DFT results

crystal	symmetry	case	method	remark	result
reaction ScCp3(g) + 3 Al(C2H5)3(g) → Al3Sc(s) + 3 CpH(g) + 9 C2H4(g) + 3 H2(g)	-	-	optB88-vdW//rev-vdW-DF2	this method missed its lab check, putting depositions too far uphill	ZPE-uncorrected reaction energy (electronic energies only) 9.72 eV; thermodynamic driving force as ΔG of reaction at 200 °C, each gas at 1 bar 1.59 eV; thermodynamic driving force as ΔG of reaction at 300 °C, each gas at 1 bar 0.13 eV; thermodynamic driving force as ΔG of reaction at 400 °C, each gas at 1 bar -1.31 eV
aqueous conversion of [Ti(OH)4(H2O)2] and C2H5NO2 into [Ti(C2H4NO2)(OH)3(H2O)] with elimination of 2 H2O	-	ligand, in any protonation state: glycinate	PBE0-D3(BJ)/SMD//B3LYP-D4 with no outer waters	not checked against measurements, and ωB97M-V/SMD's mean absolute error on binding constants is 8.1 log units	log10(K_eq) at T = 25 °C 9.2
a (111) superlattice of perovskite SrTiO3 and SrSnO3	-	1 and 1 cation planes in turn, stress-free	DFT (PBEsol)	not checked against measurements	formation energy relative to 0.5 perovskite SrTiO3 + 0.5 perovskite SrSnO3 43.0 meV per formula unit
step in which adsorbed RhCl(CO)2 and adsorbed Al react to give adsorbed Rh(CO)2 and adsorbed AlCl on Rh(211)	-	-	r2SCAN+rVV10//rev-vdW-DF2	the same calculation in rev-vdW-DF2 missed its lab check; a lower path, on which other bonds change too, may exist; the slab's lower magnetic state isn't used	E_TS − E_IS, with the reactants adsorbed separately as the initial state 0.38 eV
amorphous InGaZnO4 quenched at 270 K/ps	-	O atom (bonded to 2 Ga and 1 Zn; 3.85 Å from the defect) at an O vacancy (charge +2; the missing O was bonded to 1 Ga and 2 Zn; nearest metals Ga at 2.0 Å, Ga at 3.0 Å, Zn at 3.0 Å, Zn at 3.0 Å and Ga at 3.1 Å)	LAK on r2SCAN geometries	such values missed their lab check; a learned potential made the glass; includes a lasting rearrangement of the glass	¹⁷O QCC (C_Q) 5.17 MHz
(101) face of alpha-cristobalite (SiO2) bearing 4.9 silicon-bonded CH3 groups per square nanometer	-	surface Si atom (bonded to 3 O, and to F of the adsorbate; 2.3 Å below the adsorbate-free surface's top heavy atom) beside reacted NF3 (split into CH3F2N (with CH3 from the slab, with no bond to the surface) and F (on Si)), coverage 0.61 per nm²	r2SCAN on r2SCAN+rVV10 geometries	other products may be lower	Si Bader charge (ground state) 3.24 e; QTAIM charge of Si in the presence of the core hole, including the hole's charge 3.54 e
LaPdSn	Pnma	r2SCAN structure, axes b < a < c	LAK + Boltzmann transport with a constant relaxation time	the same calculation in r2SCAN missed its lab check on Hall coefficients for a constant mean free path	low-field ordinary Hall constant at 295 K for a field applied along the a direction (positive if hole-like) 4.94 ×10⁻¹⁰ m³/C; low-field ordinary Hall constant at 295 K for a field applied along the b direction (positive if hole-like) -1.28 ×10⁻¹⁰ m³/C; R_H (ordinary, B → 0, B ∥ c, T = 295 K, negative if electron-like) 6.70 ×10⁻¹⁰ m³/C; low-field ordinary Hall constant at 295 K, averaged over field directions (positive if hole-like) 3.45 ×10⁻¹⁰ m³/C
β-phase Si3N4(0001) at coverages of 6.0 NH2 nm⁻² and 6.0 NH nm⁻²	-	reaction N-SiH2(NEt2)* + N → N-SiH2(NEtCHMe)* + NH (hydrogen abstraction by a radical; following N-H* + SiH2(NEt2)2 → N-SiH2(NEt2)* + HNEt2; the grafted Si is bonded to one NH of the surface), 1.50 nm² cell	rev-vdW-DF2//r2SCAN+rVV10	not checked against measurements	activation energy from the adsorbed state 0.27 eV; transition-state energy relative to the separated reactants 0.21 eV; E_a,rev (from adsorbed products) 0.13 eV; overall energy barrier including desorption (largest rise from any state to a subsequent one) 0.34 eV
Cl-terminated Si(001)-(2×1) under −3.0% in-plane strain	-	reaction GeH4(g) + Cl* → H* + GeH3Cl(g) (exchange with a surface group; the two bonds swap partners) at a surface Si atom, 2.22 nm² cell	RPBE//r2SCAN+rVV10	not checked against measurements; includes a rearrangement after desorption	E_des (product) -1.29 eV
gas-phase dissociative ionization e⁻ + Ru(EtCp)Me(CO)2 → RuMe(CO)2⁺ + EtCp + 2 e⁻	-	-	ωB97M-V//ωB97X-D3(BJ)	not checked against measurements	thermodynamic energy threshold E_thr at 0 K 11.35 eV
(100) HfF4	-	reaction Hf* + 4 F* + 2 NH3(g) → Hf vacancy + HfF4(NH3)2(g) at a top Hf atom (originally bonded to 6 F), 1.52 nm² cell	RPBE//r2SCAN+rVV10	not checked against measurements	overall energy of reaction per atom etched -0.44 eV
gaseous PH2(OSiMe3)	-	name: (trimethylsiloxy)phosphine	ωB97M-V//ωB97X-D3(BJ)	-	change in cation energy upon geometry optimization from the neutral structure -1.09 eV